First-principles data

| compound | case | theory | remark | result |
|---|---|---|---|---|
| AlN | defect pair of a nitrogen self-interstitial and a nitrogen self-interstitial, charge -1, spin 1/2, about C1 symmetry, nucleus: Al with 5 N at 1.90 to 2.00 Å, 1.91 Å from the atom with the most spin | PBEsol on HSE06 geometries | the isotropic part lacks core polarization | ²⁷Al isotropic hyperfine coupling constant 16.1 MHz; axial part b of the aluminum-27 hyperfine interaction (A∥ = A_iso + 2b) 3.60 MHz |
| 4H-SiC | defect pair of vanadium substituting for silicon and boron substituting for silicon, 4H polytype, charge -1, spin 1/2, on the hexagonal site of Si and the quasi-cubic site of Si, about C1 symmetry, nucleus: B with 4 C at 1.73 to 1.79 Å, part of the defect, 3.0 Å from the atom with the most spin | PBEsol on HSE06 geometries | - | isotropic component of the boron-11 hyperfine interaction 26.0 MHz; A_dip(¹¹B) (A∥ = A_iso + 2A_dip) 1.71 MHz; C_Q(¹¹B) 0.26 MHz; atomic spin population (Voronoi partitioning) 0.016 electrons |
| reconstructed clean β-Si3N4(0001) surface after replacement of 4.0 N atoms per nm² with 3 Br each | reaction N(surface) + 3 HBr(g) → 3 Br(surface) + NH3(g), 1.50 nm² cell | rev-vdW-DF2//r2SCAN+rVV10 | not checked against measurements; a rebuilt layer, which a real surface needn't reach; its edge-sharing tetrahedra may be unusually reactive | mean energy of reaction for building up this coverage from zero -2.89 eV; mean energy of reaction for raising the coverage from 2.7 per nm² to this value 0.44 eV |
| MgZnO2:Al (space group Pmc2₁) with Al substituting 6.25% of Mg, [Al_Mg] = 1.3×10²¹ cm⁻³ | ordered alloy, periodic array of neutral dopants, at the undoped r2SCAN lattice, site symmetry m | r²SCAN | not checked against measurements | mean NN distance d_NN of Al 1.792 Å; minimum nearest-neighbour distance of Al 1.790 Å; largest first-shell Al–neighbor separation 1.794 Å; shift of Al away from its nominal lattice site 0.02 Å; mean nearest-neighbour distance at the substitution site in the pristine host 1.964 Å |
| reaction Pt(acac)2(g) → Pt(s) + 9/2 C(s) + 2 CO2(g) + 7/2 CH4(g) | acac: acetylacetonate | RPBE//rev-vdW-DF2 | this method missed its lab check, putting depositions too far uphill | electronic contribution to the reaction energy -3.96 eV; thermodynamic driving force as ΔG of reaction at 200 °C, each gas at 1 bar -7.05 eV; thermodynamic driving force as ΔG of reaction at 300 °C, each gas at 1 bar -7.63 eV; thermodynamic driving force as ΔG of reaction at 400 °C, each gas at 1 bar -8.19 eV |
| zircon-type ZrSiO4 | defect pair of an interstitial hydrogen atom and an interstitial hydrogen atom, charge 0, C2 symmetry, local vibrational mode: the 2nd highest of 2, mainly a rattling of the whole H2 molecule | r²SCAN | - | fractional contribution of one of the defect's two hydrogen atoms to the kinetic energy of the mode 0.47; fractional contribution to the mode's kinetic energy from the defect's other hydrogen atom 0.46; tilt of the oscillation direction away from the c-axis for one of the two H atoms of the defect complex 84 deg |
| Ga-Zn-O in the amorphous phase (Ga:Zn at. ratio 2:1) | O atom (bonded to 2 Ga and 2 Zn; 2.95 Å from the defect) at interstitial H (charge -1; as H on metal; nearest metals Ga at 1.5 Å, Zn at 2.4 Å, Ga at 2.5 Å, Ga at 2.9 Å and Ga at 3.3 Å) | r²SCAN | not checked against measurements; a learned potential made the glass; usually not the lowest form at this charge; without the cell's charged background, about 0.2 eV higher per unit of positive charge; with the core hole its sign may differ | initial-state O 1s core-level shift (CLS) from the mean O binding energy in the defect-free film -0.29 eV; initial-state chemical shift of the O 1s XPS binding energy from the same atom's defect-free value 0.10 eV |
| aqueous reaction Si(CH3)2(OSiH3)(C(CH3)3) + H2O → Si(OH)(CH3)2(C(CH3)3) + SiH3(OH) | undissociated molecules at 1 mol/L in pure water, no explicit solvent | LC-ωPBE-D3(BJ)/SMD//B3LYP-D4 | checked against only a few measurements | change in Gibbs energy on reaction at 25 °C 11.3 kJ/mol |